Simulation summary

formula & symmetry & functional & calculated band-gap energy [eV] \\
\hline
yttrium iridium silicide Y2Ir2Si & C2/c & r²SCAN & 0.00 \\
Li3Ca2SbO6 & C2/m & r²SCAN0 & 6.37 \\